Simulation summary

With r2SCAN, we obtain for a Sb dopant on a Ge site (site 1 of 3) in a sheet of Ge4SSe3 (1 out of 16) (remark: doubtful) a work function of 3.3 eV.
Calculations on the (001) facet of Ti2Pt3 (space group Cmcm) (9.2 Å thick) with PBEsol yield a work function of 4.6 eV.
With r2SCAN+SOC, we obtain for the (100) facet of Ti2Pt2In (space group P4/mbm) (11.0 Å thick) a work function of 4.1 eV.
With HSE03, we obtain for the (110) facet of MgSc2Ir (space group P4/mmm) (4.4 Å thick) a work function of 3.4 eV.
With LDA, we obtain for a sheet of NbSn2S6 a work function of 6.4 eV.
With HSE06, we obtain for the (110) facet of Ta5W4Ru (space group P4/mmm) (6.8 Å thick) a work function of 4.9 eV.
With PBEsol, we obtain for the (010) surface of Hf2N (space group Pnnm) (8.2 Å film) a work function of 3.6 eV.
Calculations on a sheet of HfPtSe3Te (space group C2/m) (1 ML) with r2SCAN+D3(BJ) (remark: doubtful) yield a work function of 4.9 eV.
Calculations on the (10-10) facet of Bi2AsTe (space group R-3m) (3.9 Å thick) with PBEsol (remark: doubtful) yield a work function of 4.7 eV.
Calculations on a (100) film of MgLa2Ga2 (thickness ≈ 8 Å, indices referred to the ordered cell, Al substituted for the outermost Ga) with PBEsol yield a work function of 3.0 eV.
Calculations on the (001) facet of Zr2O (space group P42/mnm) (4.9 Å thick) with vdW-DF3-opt2 yield a work function of 3.6 eV.
Calculations on the (110) facet of HfCrFeAl (space group F-43m) (4.3 Å thick) with mBEEF (remark: doubtful) yield a work function of 3.9 eV.
Calculations on a (001) film of LaRhAl2 (thickness ≈ 11 Å, indices referred to the ordered cell, Ga substituted for the outermost Al) with r2SCAN yield a work function of 4.1 eV.
Calculations on the (110) facet of Hf4MoPd3 (space group P4/mmm) (11.5 Å thick) with HSE12s yield a work function of 4.0 eV.
Calculations on the (001) facet of La2PtPd2 (space group Immm) (12.1 Å thick) with HSE12s+SOC yield a work function of 2.3 eV.
Calculations on Sb substituting for Ge in a sheet of Ge2PtSe2Te2 (1 in 10) with r2SCAN (remark: doubtful) yield a work function of 4.9 eV.
With LDA, we obtain for the (100) facet of ScZr2Co (space group Pnma) (9.2 Å thick) a work function of 3.7 eV.
With LDA, we obtain for a sheet of Pt2Se3Te (space group C2/m) (3 layers) a work function of 4.9 eV.
Calculations on the (100) facet of Pt8Ge (space group I4/mmm) (16.5 Å thick) with PBEsol yield a work function of 5.2 eV.
With SCAN+rVV10, we obtain for a (110) film of CrIr4 (around 8 Å thick, {210} surface in the parent cubic setting, substitutional Ni on the outermost Ir sites) (remark: doubtful) a work function of 5.0 eV.
With HSE06, we obtain for the (100) facet of HfTi2Si2 (space group P4/mbm) (3.4 Å thick) a work function of 4.0 eV.
Calculations on the (10-11) facet of Co3Al4 (space group R-3m) (3.4 Å thick) with r2SCAN+rVV10 yield a work function of 4.1 eV.
With HISS+SOC, we obtain for the (001) facet of WCr (space group Imma) (4.3 Å thick) a work function of 4.9 eV.
With PBEsol, we obtain for the (110) surface of Mg2NiAg (space group Fm-3m) (6.7 Å film) a work function of 4.1 eV.
Calculations on the (100) facet of CdIn2GeAs4 (space group I-42m) (15.1 Å thick) with HSE06 yield a work function of 3.9 eV.
With r2SCAN+D3(BJ)-ATM, we obtain for the (11-20) surface of MgYPt4Al2 (space group R-3m) (4.3 Å film) a work function of 4.3 eV.
Calculations on the (11-20) facet of LiNbO3-type LiReO3 (7.6 Å thick) with r2SCAN+rVV10 yield a work function of 4.5 eV.
Calculations on a (110) film of CaScAu4 (≈10 Å thick, Au → Pd substitution at the outermost Au sites) with HSE06 yield a work function of 3.3 eV.
Calculations on a (101) film of PtAl4Ge (thickness ≈ 14 Å, indices referred to the ordered cell, Tl substituted for the outermost Al) with v2-sregTM yield a work function of 3.9 eV.
With HSEsol, we obtain for the (100) facet of Zr3B4 (space group Immm) (8.0 Å thick) a work function of 3.5 eV.
Calculations on a (010) film of HfZr3Nb (thickness ≈ 14 Å, indices referred to the ordered cell, Ta substituted for the outermost Zr) with HSE03 yield a work function of 4.1 eV.
Calculations on the (001) facet of Pd4Au (space group Immm) (13.9 Å thick) with optPBE-vdW yield a work function of 5.2 eV.